Simulation summary

According to DFT-r2SCAN, Ir2Al2Ge (P-3m1) has a density of 10.90 g cm⁻³, an E_coh of 5.69 eV per atom and a density of states at the Fermi level of 0.346 per eV per atom.

When AuSn (P63/mmc) is measured, the density is 11.74 g/cm³ (δ, NiAs type). At the DFT-r2SCAN level, delta-AuSn shows a density of 11.39 g cm⁻³, a formation energy with respect to competing phases of -43 meV/atom, an E_coh of 3.47 eV per atom and a density of states at the Fermi level of 0.32 per eV per atom.

In the lab, LiOH (P4/nmm) shows a density of 1.43 g/cm³ and a cohesive energy of 1111.1 kJ/mol (298.15 K, atomisation enthalpy at 298 K). At the DFT-r2SCAN level, lithium hydroxide (I41/acd) shows a density of 1.74 g cm⁻³, a formation energy with respect to competing phases of -76 meV/atom and an E_coh of 3.90 eV per atom.

Measurements on In2TiO5 (Pnma) find a density of 6280 kg/m³. At the optB86b-vdW level, indium titanate (C2/m) shows a density of 5.50 g cm⁻³.

At the DFT-PBEsol level, Y1 Zr2 (P6/mmm) shows a density of 6.12 g cm⁻³ and a density of states at the Fermi level of 1.02 per eV per atom.

According to r2SCAN+U, Cr1 Li2 Mo1 O4 (Imma) has a density of 4.93 g cm⁻³ and a formation energy with respect to competing phases of 18 meV/atom.

At the DFT-r2SCAN level, calcium zirconium borate (R-3) shows a density of 3.64 g cm⁻³, a formation energy with respect to competing phases of 9 meV/atom and an E_coh of 6.89 eV per atom.

At the r2SCAN+rVV10 level, CaAuSb (F-43m) shows a density of 7.81 g cm⁻³, an E_coh of 3.84 eV per atom and a density of states at the Fermi level of 0.01 per eV per atom.

According to r2SCAN+rVV10, As1 I1 Te1 (C2/m) has a density of 5.71 g cm⁻³, a formation energy with respect to competing phases of -32 meV/atom and an E_coh of 2.46 eV per atom.

According to DFT-r2SCAN, Li1 Pd1 (I41/amd) has a density of 6.84 g cm⁻³, a formation energy with respect to competing phases of 84 meV/atom, an E_coh of 3.17 eV per atom and a density of states at the Fermi level of 0.35 per eV per atom.

In the lab, Rb2CrO4 (Pnma) shows a density of 3.518 g/cm³ (298 K). According to r2SCAN+rVV10, Rb2CrO4 (Pnma) has a density of 3.80 g cm⁻³, a formation energy with respect to competing phases of -193 meV/atom and an E_coh of 4.59 eV per atom.

At the DFT-r2SCAN level, Ca1 H6 Ir1 Li1 (P3m1) shows a density of 3.59 g cm⁻³, a formation energy with respect to competing phases of 107 meV/atom and an E_coh of 3.30 eV per atom.

At the vdW-DF3-opt2 level, Bi1 Cd1 O3 (R3) shows a density of 8.38 g cm⁻³ and a formation energy with respect to competing phases of -2 meV/atom.

At the DFT-r2SCAN level, KLuInF7 (Amm2) shows a density of 4.94 g cm⁻³, a formation energy with respect to competing phases of 20 meV/atom and an E_coh of 4.89 eV per atom.

At the DFT-r2SCAN level, Cr3 H8 Ta1 (Pm-3m) shows a density of 6.68 g cm⁻³, a formation energy with respect to competing phases of 7 meV/atom, an E_coh of 3.13 eV per atom and a density of states at the Fermi level of 0.23 per eV per atom.

According to vdW-DF3-opt2, Bi2 Cd1 O6 Pb1 (R3) has a density of 9.03 g cm⁻³ and a formation energy with respect to competing phases of 13 meV/atom.